DFT results

At the DFT (r2SCAN) level, SC16 GaAs shows a minimum anti-site pair energy of 2.07 eV.
At the DFT (r2SCAN) level, LuNi (space group Pnma) (elements: metals) (remark: another defect is cheaper) shows a minimum anti-site pair energy of 4.25 eV.